{"formula": "gaseous Al(allyl)3⁻", "case": "doublet, rearranged, anion of: tris(allyl)aluminium", "xc": "ωB97X-D3(BJ)", "Al Hirshfeld charge [e]": 0.43, "unpaired spin population on aluminum from Hirshfeld analysis": 0.09}
{"formula": "interfacial Al at coincident Cu(001)/TiN(001)", "case": "interfacial solute density of one atom per 0.83 nm², 13:9 surface cells in coincidence at 33.7°, TiN side strained by 1.5% and 1.5%", "xc": "r²SCAN", "remark": "this method missed its lab check; an idealized interface, with no sites tried inside the TiN", "effect of solute on work of separation, per solute atom, Rice-Wang (positive = cohesion-enhancing, negative = embrittling), TiN-side fracture surface carrying the solute [eV]": 1.90, "areal change in work of separation caused by the solute (negative if embrittling), solute on the TiN fracture surface [J/m2]": 0.37}
{"formula": "bromellite (BeO)", "case": "Ni interstitial defect", "xc": "DD-RSH-CAM", "remark": "a lower state may be missing; less sure for a partly filled d or f shell; the carriers may be the host's own; a charge may not be stable; the host's gap may be too wide; this method missed its lab check", "(3+/2+) charge transition level above the VBM [eV]": 0.75, "(3+/2+) charge transition level below the CBM [eV]": 10.92}
{"formula": "amorphous Al2SiO5", "case": "reaction Si-O + NH3 → Si-NH2 + H-O of one molecule with one Si-O bond, at one 1.66 Å bond picked as typical, with the attacked Si bonded to 4 O, and the leaving O to 1 Si and 2 Al at angles of 106° and 116° to the bond", "xc": "PBE0-D3(BJ) on r2SCAN+rVV10 geometries", "remark": "a learned potential made the glass; the attacked bond doesn't fully break", "calculated E_g(Γ) at the transition state [eV]": 6.32, "calculated Γ-point electronic gap of the cell in the reaction's final state [eV]": 6.49}
{"formula": "SiOCH model surface of methylated a-SiO₂ (2.8 Si-CH₃/nm², 1.4 OH/nm²)", "case": "reaction O-[C5H15N2Si]* + Ru(EtCp)2 → O-Ru(EtCp)* + [C5H15N2Si]EtCp (Ru(EtCp)2 = bis(ethylcyclopentadienyl)ruthenium) at a full inhibitor layer of tris(dimethylamino)(methyl)silane (bound by SiMe(NMe2)3 + H* → SiC5H15N2* + C2H7N; 0.7 per nm²), 10 Pa gas pressure, 1.45 nm² cell", "xc": "transition-state theory on rev-vdW-DF2//r2SCAN+rVV10", "remark": "not checked against measurements; from a constrained structure, not a true saddle; one patch of a glass that a learned potential made; the final products' energy is unknown; the slab may have a lower form; with estimated vibrations", "common logarithm of the net per-site reaction rate in s⁻¹ at 150 °C, competition from other reactions ignored": -43.5, "common logarithm of the net per-site reaction rate in s⁻¹ at 250 °C, competition from other reactions ignored": -35.4, "common logarithm of the net per-site reaction rate in s⁻¹ at 350 °C, competition from other reactions ignored": -29.9}
{"formula": "hafnon (HfSiO₄)", "case": "substitutional B impurity at the O site, Δμ_i = 0 for all elements, relative to the elemental phases", "xc": "rev-vdW-DF2 with HSE06 band edges", "remark": "not checked against measurements", "E_form (E_F at midgap) [eV]": 8.65, "most stable charge state with the Fermi level at midgap [e]": 2}
{"formula": "an isolated pair of neutral He and W atoms", "case": "lowest electronic state found", "xc": "scalar-relativistic r2SCAN", "energy of the next electron configuration found above the lowest at 2.4 Å separation [eV]": 0.79, "energy of the next electron configuration found above the lowest at 2.6 Å separation [eV]": 0.76, "energy of the next electron configuration found above the lowest at 2.8 Å separation [eV]": 0.72, "energy of the next electron configuration found above the lowest at 3 Å separation [eV]": 0.69}
{"formula": "NiAl", "sg": "No. 221", "case": "free-standing 0.74 nm thick (111) film, ordered array of 7.1 chlorine adatoms per nm² on the upper face of 9 atomic layers ending in aluminum on both sides", "xc": "r²SCAN", "remark": "not checked against measurements", "adsorption energy per Cl atom relative to ½ Cl₂ (negative = bound, no ZPE) [eV]": -2.57}
{"formula": "4H-SiC", "case": "substitutional Cr impurity at the Si site, Si(k) site, total magnetization 2 μ_B (q = 0) and 3 μ_B (q = -1)", "xc": "HSE06", "remark": "such barriers missed their lab check, and real ones can be far lower", "non-radiative electron-capture barrier by Marcus theory, starting from charge state 0 [eV]": 0.09, "Marcus barrier height for hole trapping at the defect with charge -1 [eV]": 2.41}
{"formula": "SiMe2Cl2 adsorbed on fluorinated monoclinic HfO2(-111), with 18.3 F per nm²", "case": "molecular adsorption, coverage 0.76 nm⁻²", "xc": "r2SCAN+rVV10", "remark": "the surface is metastable, as it has a lower form", "q_ads (Bader, net) [e]": 0.06, "change in vacuum level on adsorption [eV]": -0.20}
{"formula": "Ti(CH3)Cl3 adsorbed on Si/Ti-terminated C54-TiSi2(131) (axes a < b < c)", "xc": "detailed balance with unit sticking on RPBE//rev-vdW-DF2", "remark": "the same calculation in rev-vdW-DF2 missed its lab check on binding energies; some starts fell apart, so it may be short-lived", "log₁₀ of the desorption rate coefficient in s⁻¹ at 200 °C": 3.7, "log₁₀ of the desorption rate coefficient in s⁻¹ at 300 °C": 6.2, "log₁₀ of the desorption rate coefficient in s⁻¹ at 400 °C": 8.0}
{"formula": "gas-phase dissociative electron attachment e⁻ + ZrCl3(dmp) → ZrCl3⁻ + dmp", "case": "dmp: 3-dimethylaminopropyl", "xc": "ωB97M-V//ωB97X-D3(BJ)", "remark": "not checked against measurements; a ground state's spin is unsure", "thermodynamic threshold (T = 0 K) [eV]": 2.35}
{"formula": "3-atom nickel nucleus on the clean MgO(100) surface", "case": "most favorable adsorption geometry found, cluster unreacted with the surface", "xc": "r2SCAN+rVV10", "remark": "this method missed its lab check", "binding energy per atom relative to isolated adatoms (positive = bound) [eV]": 1.05, "E_(N−1) + E_1 − E_N (adsorbed clusters and isolated adatom) [eV]": 1.54, "energy per atom relative to the bulk metal [eV]": 2.26, "per-atom atomization energy of the supported cluster, to free atoms and the bare surface [eV]": 2.59}
{"formula": "clean molybdenum (110) surface", "case": "MoCl5 adsorbed on a full inhibitor layer of thiophene (bound by thiophene → C4H4S*; 2.6 per nm²), less one molecule per cell,, 1.54 nm² of surface per supercell", "xc": "optB88-vdW//r2SCAN+rVV10", "remark": "not checked against measurements", "adsorption energy for molecular (undissociated) adsorption, negative if favorable [eV]": -3.68}
{"formula": "Ta", "sg": "No. 229", "case": "sheared along [001] on (110), cell otherwise free to relax", "xc": "RPBE", "remark": "not checked against measurements; in r2SCAN an instability sets in before the peak", "engineering shear strain at peak shear stress [%]": 31.5}
{"formula": "wurtzite Al₀.₈₃Sc₀.₁₇N doped with 4.17% Gd on the cation sites", "case": "zero external stress, single Al₃₈Sc₈Gd₂N₄₈ SQS cell, lowest-lying free (unconstrained) switching path found, 48-f.u. cell", "xc": "r2SCAN+rVV10", "remark": "not checked against measurements", "transition-state energy for polarization switching, relative to the initial polar state [meV per formula unit]": 73.0}